| Formula | Space group | Case | Theory | Remark | Result |
|---|---|---|---|---|---|
| (1 0 0)-oriented β-tellurium dioxide surface | - | Te-terminated, with O beneath | r²SCAN+rVV10 | - | specific surface energy 0.55 J/m² |
| GdPtSb | F-43m | (100) surface, ending in Pt over GdSb, from the bulk band edges | hybrid DFT (HSE06) | - | E_vac − E_CBM 3.52 eV |
| antiperovskite Yb3SnO | Pm-3m | - | DFT (r2SCAN) | - | formation energy per atom -1.78 eV/atom |
| (0 1 2)-oriented Fe3MnB4 surface | Pm | terminated by 2 B, with 2 Fe beneath and, on the other side, terminated by 2 B, with MnFe beneath | DFT (r2SCAN) | - | surface energy γ̄ (mean of top and bottom surfaces) 2.13 J/m²; mean tensile surface stress averaged over in-plane directions 5.1 N/m |
| yttrium(III) carbonate (Y2(CO3)3) | I213 | Cl-for-O substitution (Cl_{O}), crystallographic site 12b, atomic coordinates (0.48, 0, 0.25) | r²SCAN with HSE06 band edges | further charges may be stable | (1+/0) level relative to the valence band maximum 4.21 eV; donor ionization energy (1+/0) 3.52 eV; acceptor ionization energy (0/1−) 4.53 eV; (0/1−) level's depth below the conduction band minimum 3.20 eV |
| Rb2AgNbS4 | Fddd | Sr on Ag's site | r²SCAN+rVV10 with HSE06 band edges | further charges may be stable | zero-phonon line (ZPL) for hole capture at q = 0 2.26 eV; structural relaxation energy after a defect of charge 0 captures a hole 0.45 eV; ⟨ħω⟩ (h⁺ capture, initial q = 0) 32 meV; lower-bound Huang-Rhys factor for capture of a hole by the defect with charge 0 13.8; classical barrier ΔEb for non-radiative hole capture in the 0 charge state 1.84 eV; luminescence peak if a centre of charge 0 captures a hole radiatively 1.81 eV |
| Sc0.25Y0.75VO4 | I41/a | random mixed crystal | DFT (r2SCAN) | - | atomic volume 11.4 Å³ per atom |
| tin(II) oxide carbodiimide (Sn2O(CN2)) | Pccn | interstitial O (O_{i}) | r²SCAN with HSE06 band edges | further charges may be stable | (0/2−) level relative to the valence band maximum 0.74 eV; (0/2−) level's depth below the conduction band minimum 1.26 eV |
| tricopper silicide (Cu3Si) | Pmmn | neutral Cu-site vacancy (V_{Cu}), Wyckoff 2a, (x, y, z) = (0.25, 0.25, 0.15), Cu-rich chemical potentials | DFT (r2SCAN) | - | E_form 0.60 eV |
| β-MoB2 | R-3m | dilute Al solute | DFT (r2SCAN) | it replaces Mo | enthalpy of solution at saturation 0.47 eV; ΔV -0.6 Å³ per solute atom |
| magnesia (MgO) | - | Li–vacancy complex (Li_{Mg}–V_{Mg}) | hybrid DFT (HSE06) | the host may rearrange around Li_Mg–v_Mg(+1) | E_bind ((Li_{Mg}–V_{Mg})^{1+} from Li_{Mg}^{0} + V_{Mg}^{1+}, positive = bound) 1.16 eV |
| (0 1 1)-oriented Zn2PdCa2 surface | Immm | Ca-terminated, with Zn beneath | DFT (r2SCAN) | - | direction-averaged surface stress (tensile positive) 1.5 N/m |
| Nb3TaLi4O12 | R3 | Li-site vacancy (V_{Li}), 3a site (0, 0, 0.25), most favorable growth conditions for the defect | r²SCAN with HSE06 band edges | - | defect formation energy at the valence band maximum (q = +2) 0.24 eV; defect formation energy at the valence band maximum (q = -1) 3.14 eV |
| (10-11)-oriented Ga2Au2ZrHf surface | P-6m2 | Ga-terminated, with Hf beneath and, on the other side, Au-terminated, with Zr beneath | DFT (r2SCAN) | - | surface energy γ̄ (mean of top and bottom surfaces) 1.81 J/m²; mean tensile surface stress averaged over in-plane directions 0.9 N/m |
| (1 0 1)-oriented Ti2O9P2 surface | P-1 | O-terminated, with O, P, 2 O, OP and 2 O beneath, from the bulk band edges | hybrid DFT (HSE06) | - | ionization potential 11.49 eV |
| α-aluminum oxide | R-3c | Hf–vacancy complex (Hf_{Al}–V_{O}) | PBE0 | - | E_bind ((Hf_{Al}–V_{O})^{3+} from Hf_{Al}^{1+} + V_{O}^{2+}, positive = bound) -1.10 eV; E_bind ((Hf_{Al}–V_{O})^{2+} from Hf_{Al}^{1+} + V_{O}^{1+}, positive = bound) -0.20 eV; E_bind ((Hf_{Al}–V_{O})^{1+} from Hf_{Al}^{1+} + V_{O}^{0}, positive = bound) 0.53 eV; E_bind ((Hf_{Al}–V_{O})^{0} from Hf_{Al}^{0} + V_{O}^{0}, positive = bound) 1.85 eV; E_bind ((Hf_{Al}–V_{O})^{1-} from Hf_{Al}^{1-} + V_{O}^{0}, positive = bound) 2.72 eV; E_bind ((Hf_{Al}–V_{O})^{2-} from Hf_{Al}^{1-} + V_{O}^{1-}, positive = bound) 3.34 eV |
| Ba4In2Te2S5 | P4/mbm | (101) surface, ending in half a plane of S over S and BaInS | r²SCAN+rVV10 | - | occupied surface-state energy referenced to the valence band top 0.61 eV; direction-averaged surface stress (tensile positive) 0.3 N/m |
| barium tetragermanate (BaGe4O9) | P321 | (10-11) surface plane, terminated by half a plane of O, with Ge2O3 beneath | DFT (r2SCAN) | - | work function Φ 6.31 eV |
| alpha-NbO2 | I41/a | C on O's site, site 16f at 0.01 0.37 0.99 | r²SCAN with HSE06 band edges | further charges may be stable; The perfect crystal gains by a distortion that a defect or a carrier set off in another calculation, so it is probably unstable at 0 K, and these numbers are for the undistorted form | full width at half maximum of the emission band at room temperature for hole capture at charge -1 0.40 eV |
| beta-Si3N4 | P63/m | B on Si's site next to B on Si's site | DFT (r2SCAN) | - | relative energy of the most stable configuration found at 3.89 Å separation (q = -2, closest pair set to zero) -0.27 eV |
| zircon-type hafnium orthosilicate | - | vacancy–H complex (V_{Si}–H_{i}) | hybrid DFT (HSE06) | - | metastable (1−/2−) level relative to the valence band maximum 2.50 eV; metastable (1−/2−) level's depth below the conduction band minimum 4.74 eV; metastable (2−/3−) level relative to the valence band maximum 2.64 eV; metastable (2−/3−) level's depth below the conduction band minimum 4.60 eV |
| orthorhombic magnesium germanium nitride | - | interstitial N (N_{i}) | r²SCAN with HSE06 band edges | - | luminescence band width at room temperature for capture of an electron by the defect with charge +1 0.76 eV |
| silver tetrathiophosphate (Ag3PS4) | Pmn21 | S-site vacancy (V_{S}), 4b site (0.22, 0.66, 0.57), under growth conditions most favorable to the defect | r²SCAN with HSE06 band edges | further charges may be stable | defect formation energy at the valence band maximum (q = +2) 0.41 eV; defect formation energy at the valence band maximum (q = +1) 0.80 eV; defect formation energy at the valence band maximum (q = 0) 1.23 eV |
| ZnSrAsF | P4/nmm | Sr-site vacancy (V_{Sr}) | hybrid DFT (HSE06) | - | acceptor ionization energy (0/1−) 0.04 eV; (0/1−) level's depth below the conduction band minimum 1.46 eV; (1−/2−) level relative to the valence band maximum 0.16 eV; (1−/2−) level's depth below the conduction band minimum 1.34 eV |